DFT results

At the r2SCAN+rVV10 level, a surface O atom (bonded to 2 Hf, and to Hf of the adsorbate; 0.6 Å below the adsorbate-free surface's top heavy atom) beside the adsorbed product of the step O-H* + HfBr4 → O-HfBr3* + HBr on HfO2(-111) (monoclinic, hydroxylated, 2.3 terminal OH nm⁻² + 2.3 bridging OH nm⁻²) (adsorbed at a surface density of 0.76 × 10¹⁴ per cm²) (remark: the product may have lower forms) shows a min. O-Hf bond distance of 2.11 Å, an O-Hf bond length (max) of 2.26 Å and an oxygen–hafnium bond distance to the adsorbate of 1.99 Å.